Computed values

formula, system, theory, minimum Re–O distance between central atom and ligand [Å], max. central atom-ligand distance d(Re-O) [Å], smallest O–Re–O valence angle [°], max. bond angle O-Re-O [°]
gaseous ReO3(OMe)⁻, "doublet, anion of: methoxotrioxorhenium", ωB97X-D3(BJ), 1.725, 1.934, 91, 117